Simulation summary

[Ba(C$_{2}$H$_{3}$O$_{2}$)(OH)(H$_{2}$O)$_{4}$] species in an aqueous medium, roughly capped trigonal prismatic, singlet, ligand bound by 2 carboxyl O; ligand, in any protonation state: acetate by ωB97M-V/SMD//B3LYP-D4 with no outer waters → IAO partial charge of Ba 1.85 e, IAO group charge of OAc -0.94 e, average IAO charge per water ligand -0.05 e, OH ligand charge (IAO) -0.72 e, IAO partial charge of the most positively charged hydrogen atom 0.426 e